First-principles data

Crystal & Space group & Case & Theory & Remark & D(E) averaged from about 0.2 eV below to about 0.2 eV above E$_F$ [states/eV per atom] \\
\hline
tetragonal AgAsMg & P4/nmm & on the lattice of MgAgSb & HSE & - & 0.061 \\
monoclinic In$_2$Mg & C2/m & - & GGA-PBEsol & doubtful & 0.422 \\